Calculated properties

formula & symmetry & system & theory & calculated Eg (direct) [eV] \\
\hline
monoclinic Cd4SnSiO8 & P2/m & - & HSE & 2.320 \\
orthorhombic ZrGeSiN4 & Imma & - & HSE & 1.646 \\
tetragonal Mg4ZnSeTe4 & I-4m2 & - & HSE & 2.750 \\
Li2BeSnSe4 & I-4 & at 1 GPa & rev-vdW-DF2 & 1.763 \\
monoclinic BiAs2InSe2Te4 & Pm & ε_biax = -3% in the (001) plane & HSE & 0.388 \\
Rb3NbCO8 & Cm & - & DD-r2SCANH & 8.190 \\
Pb2ZrTiO6 & P4/mmm & - & WC & 1.614 \\
orthorhombic Lu3AlO6 & Cmc2_1 & - & HSE & 5.806 \\